At the DFT (PBEsol) level, Ca2NI in P63/mmc, hexagonal (+1% biaxial strain parallel to (10-10)) shows a lowest Γ-point phonon frequency excluding acoustic modes (imaginary reported as negative) of 49.87 1/cm, an ε_∞ (isotropic average) of 5.810 and an orientationally averaged refractive index in the long-wavelength limit of 2.410. According to hybrid DFT (HSE06), Sn4CGe3 in P-4m2, tetragonal has a calculated E_gap of 0.00 eV. According to PET-OMAD-S (machine-learned potential), Ti2AgAl3 in P3m1 (remark: without LO-TO splitting) has a top zone-centre optical mode of 319 1/cm. According to DFT (PBEsol), ordered Mg0.5Zn0.5Cu in Fm-3m, cubic has a single-crystal elastic constant C44 of 78.56 GPa and a VRH Poisson's ratio of 0.338. According to PET-OMat-S (machine-learned potential), MgTlAsCl6 in P312, trigonal has a V/N of 30.0 Å³ per atom. At the DFT (PBEsol) level, CsLaO2 in R3m, rhombohedral shows an E_form of -2.65 eV/atom. According to PET-OMAD-S (machine-learned potential), BePbSn2Te4 in P2/m, monoclinic has a V/N of 28.3 Å³ per atom. According to DFT (PBEsol), NiCuIn in Amm2 (remark: without LO-TO splitting) has a top zone-centre optical mode of 280 1/cm. According to DFT (r2SCAN), Sc3Sn in P63/mmc, hexagonal (remark: without LO-TO splitting) has a top zone-centre optical mode of 253 1/cm. At the PET-OMat-S (machine-learned potential) level, TiAg in Pmma, orthorhombic (-1.2% biaxial strain parallel to (010)) shows a strain energy of 1.845 meV/atom and a mean in-plane stress (negative in compression) of -1.472 GPa. At the PBEsol+DMFT level, TiPt2Se6 in P-3m1 (at 6 GPa) shows a long-time d-shell moment in the paramagnet (maximum over sites) of 0.160 Bohr magnetons, a largest instantaneous d-shell moment m_inst of 1.489 Bohr magnetons and a quasiparticle mass enhancement 1/Z of 1.137. At the DFT (r2SCAN) level, A15 Ta3Au (+0.5% uniaxial deformation along [001]) (remark: without LO-TO splitting) shows a top zone-centre optical mode of 224 1/cm.